Computed values

- ScSiGeNbO8 (space group I-4m2): PBE0 (remark: doubtful: it includes the strain energy of another functional's geometry) energy of mixing from ScSi2NbO8 and ScGe2NbO8 in the I-4m2 structure 3.144 meV/atom